Calculated properties

Cd15BeO16 [Im-3m], no spin
functional: HSE06
volume: 12.6 Å3/atom